DFT (r2SCAN) predicts that MoO₆Re (P4/nmm, #129) has a density of states within about 0.4 eV of the Fermi level of 0.173 states/eV per atom.
In the lab, SnTe (Fm-3m) shows a density of 6.45 g/cm³ (cubic) and a = 6.33 Å. DFT-PBEsol gives rock-salt SnTe (Fm-3m) a density of 6.569 g/cm³, a mean distance to the nearest neighbour of 3.146 Å, a lattice constant a of 6.292 Å and a mean distance from the Sn site to its 6 nearest neighbours of 3.146 Å.